{"formula": "Zn2SnSi2O8", "sg": "C2/m", "case": "neutral zinc antisite on the silicon site, 26-atom simulation cell", "xc": "DD-RSH-CAM", "calculated E_gap (HOMO-LUMO) [eV]": 2.647, "total spin magnetic moment of the cell [μB]": 2, "maximum spin magnetic moment on a single atom [μB]": 0.850}
{"formula": "Zr2I5Cl", "sg": "Amm2", "xc": "HSE06+D3(BJ)", "calculated E_gap (HOMO-LUMO) [eV]": 0.773}
{"formula": "Ba2UCu2Se5", "sg": "C2/m", "case": "substitutional phosphorus impurity at the selenium site (site 3 of 3), sublattice concentration 1/15", "xc": "DFT-r2SCAN", "calculated E_gap (HOMO-LUMO) [eV]": 0.000}
{"formula": "Bi4Si3O12", "sg": "I-43d", "case": "Pt substituting for Bi, 1 in 8", "xc": "DFT-PBEsol", "calculated E_gap (HOMO-LUMO) [eV]": 0.919}